We ran DFT-PBEsol on Cr3Sn in Pm-3n and found that its Poisson's ratio (Voigt–Reuss–Hill average) is 0.306, its longitudinal sound velocity vl (polycrystalline) is 6.355 km/s, its isotropic aggregate VS is 3.361 km/s and its Debye temperature from elastic constants is 472.8 K.

When Rb2NbI6 in Fm-3m is calculated with AM05, the Poisson's ratio (Voigt–Reuss–Hill average) is 0.290, the longitudinal sound velocity vl (polycrystalline) is 1.912 km/s, the isotropic aggregate VS is 1.040 km/s and the Debye temperature from elastic constants is 99.45 K.